Calculated properties

a free-standing (110) film of 7 cation layers cut from zinc blende (F-43m) AlN (indexed on a 4.4 × 4.4 × 4.4 Å cell, bare) was studied in r²SCAN+rVV10 (remark: not checked against measurements), where its effective CN in cation plane 1, numbered from the surface inward and averaged over both faces equals 3.0, its effective CN in cation plane 2, numbered from the surface inward and averaged over both faces equals 4.0, its effective CN in cation plane 3, numbered from the surface inward and averaged over both faces equals 4.0 and its effective CN in cation plane 4, numbered from the surface inward and averaged over both faces equals 4.0. a free-standing (110) film of 8 cation layers cut from monoclinic (P21/c) Hf0.5Zr0.5O2 (Hf and Zr in alternate planes, with 1 × (O replaced by 2 F) on each face per 38 Å² cell) was studied in r²SCAN+rVV10 (remark: not checked against measurements), where its ECN of cation layer 1 from the higher-vacuum-level face equals 5.8, its ECN of cation layer 2 from the higher-vacuum-level face equals 6.7, its ECN of cation layer 3 from the higher-vacuum-level face equals 6.7, its ECN of cation layer 4 from the higher-vacuum-level face equals 6.7, its ECN of cation layer 5 from the higher-vacuum-level face equals 6.7 and its ECN of cation layer 6 from the higher-vacuum-level face equals 6.7. Within r²SCAN+rVV10, a free-standing (111) film of 5 cation layers cut from cubic P-43m ZrO2 (at -3% biaxial strain, bare, held to its symmetry) (remark: not checked against measurements; keeps its phase only while its symmetry is held) is found to have an effective co-ordination number of cation layer 1, counting inwards from the face with positive bound polarisation charge of 6.6, an effective co-ordination number of cation layer 2, counting inwards from the face with positive bound polarisation charge of 7.3, an effective co-ordination number of cation layer 3, counting inwards from the face with positive bound polarisation charge of 7.3, an effective co-ordination number of cation layer 4, counting inwards from the face with positive bound polarisation charge of 7.4 and an effective co-ordination number of cation layer 5, counting inwards from the face with positive bound polarisation charge of 6.7. an unsupported ultrathin film of rutile-phase TiO2 (P42/mnm) consisting of 4 cation planes parallel to (110) (both in-plane lattice parameters strained by -2%, bare faces) was studied in r²SCAN+rVV10 (remark: not checked against measurements), where its effective CN in cation plane 1, numbered from the surface inward and averaged over both faces equals 5.0 and its effective CN in cation plane 2, numbered from the surface inward and averaged over both faces equals 5.4. Within r²SCAN+rVV10, a freestanding (001)-oriented film of θ-phase Al2O3 (C2/m, 4 cation layers thick) (Miller indices referred to a 11.8 × 2.9 × 5.6 Å cell, clean surface) (remark: not checked against measurements; it may have no barrier to the lower form; only metastable) is found to have an effective CN in cation plane 1, numbered from the surface inward and averaged over both faces of 4.2 and an effective CN in cation plane 2, numbered from the surface inward and averaged over both faces of 4.9. a free-standing (100) film of 6 cation layers cut from polar orthorhombic (Pca21) HfO2 (polar axis c, with 1 NH3 taken up on each face per 25 Å² cell) was studied in r²SCAN+rVV10 (remark: not checked against measurements; sensitive to the arrangement of H), where its ECN of cation layer 1 from the higher-vacuum-level face equals 6.2, its ECN of cation layer 2 from the higher-vacuum-level face equals 6.6, its ECN of cation layer 3 from the higher-vacuum-level face equals 6.7, its ECN of cation layer 4 from the higher-vacuum-level face equals 6.7, its ECN of cation layer 5 from the higher-vacuum-level face equals 6.3 and its ECN of cation layer 6 from the higher-vacuum-level face equals 5.3. a free-standing wurtzite (P6_3mc) GaN(10-10) slab with 2 cation layers (before adsorption) was studied in r²SCAN+rVV10 (remark: not checked against measurements; the film left that phase as it relaxed, and what it became depends on the search), where its effective CN in cation plane 1, numbered from the surface inward and averaged over both faces equals 3.3. Within r²SCAN+rVV10, a free-standing (010) film of 10 cation layers cut from β (C2/m) Ga2O3 (indexed on a 12.2 × 3.0 × 5.8 Å cell, with 2 × (O replaced by 2 F) on each face per 69 Å² cell) (remark: not checked against measurements) is found to have an ECN of cation layer 1 from the higher-vacuum-level face of 4.0, an ECN of cation layer 2 from the higher-vacuum-level face of 4.9, an ECN of cation layer 3 from the higher-vacuum-level face of 4.8, an ECN of cation layer 4 from the higher-vacuum-level face of 4.9, an ECN of cation layer 5 from the higher-vacuum-level face of 4.9 and an ECN of cation layer 6 from the higher-vacuum-level face of 4.9. a free-standing wurtzite (P6_3mc) ZnO(0001) slab with 3 cation layers (2×2 cell, with 1 × (O²⁻ added on the positive face and O²⁻ taken off on the negative face) per 36 Å² cell) was studied in r²SCAN+rVV10 (remark: not checked against measurements), where its effective co-ordination number of cation layer 1, counting inwards from the face with positive bound polarisation charge equals 3.7, its effective co-ordination number of cation layer 2, counting inwards from the face with positive bound polarisation charge equals 4.0 and its effective co-ordination number of cation layer 3, counting inwards from the face with positive bound polarisation charge equals 3.2. a free-standing (0001) film of 4 cation layers cut from hexagonal (P-3m1) La2O3 (indexing cell 3.9 × 3.9 × 6.1 Å, surface cell 2×2, H2O coverage per face: 7 per 53 Å²) was studied in r²SCAN+rVV10 (remark: not checked against measurements; the film left that phase as it relaxed, and what it became depends on the search; the phase may yet survive in DFT), where its effective CN in cation plane 1, numbered from the surface inward and averaged over both faces equals 6.9 and its effective CN in cation plane 2, numbered from the surface inward and averaged over both faces equals 6.4.